compound & symmetry & case & theory & remark & result \\
\hline
MoMn$_{2}$B$_{4}$(1 0 0) surface & Immm, orthorhombic & 7.5 Å film & HSE06 & - & magnetic moment 0.8 μ_B/atom \\
K$_{2}$NaFeO$_{3}$ & Cmme, orthorhombic & substitutional F impurity at the O site (FO) (next to 1 Fe), 1 in 12 & HSE06 & - & theoretical max. energy gap near E$_{F}$ 2.839 eV; theoretical E$_{LUMO}$ − E$_{HOMO}$ 2.839 eV; M$_{tot}$ per cell 1 μB; largest on-site spin moment 3.863 μB \\
AgAu$_{3}$Cd$_{2}$O$_{8}$ & P$\bar{1}$, triclinic & - & HSE06 & - & mass density 9.814 g/cm^3; mean nearest-neighbour (NN) spacing 2.045 Å; lattice constant a 5.938 Å; length of lattice vector b 5.949 Å; c-axis length 6.540 Å; average distance between Ag and its 4 nearest neighbours 1.997 Å \\
ScAuCuGa(1 1 0) surface & F$\bar{4}$3m, cubic & 6.7 Å film & PBEsol & - & electron work function 4.1 eV \\
RbCrSnSe$_{4}$ & Pm, monoclinic & neutral Se vacancy defect (VSe) (site 1 of 4), 28-atom cell & r2SCAN & doubtful: the moment doesn't fit the electron count, so bands are partly filled on this k-mesh & M$_{tot}$ per cell 10.5 μB; largest on-site spin moment 3.160 μB \\
BaMg$_{5}$Ga$_{2}$(1 0 0) surface & Immm, orthorhombic & 11.2 Å film & LDA & doubtful: it includes the strain energy of another functional's geometry & specific surface energy 0.8 J m⁻² \\
SrCu$_{3}$O$_{4}$ & P4/mmm, tetragonal & neutral Sr vacancy defect (VSr), 32-atom cell, from the pure elements & r2SCAN & doubtful & formation enthalpy 6.7 eV \\
Pd$_{5}$Au$_{2}$Cu & Pbam, orthorhombic & neutral Cu vacancy defect (VCu), 32-atom cell & optB88-vdW & - & DOS within ~0.4 eV of E$_{F}$ 1.111 states/eV per atom \\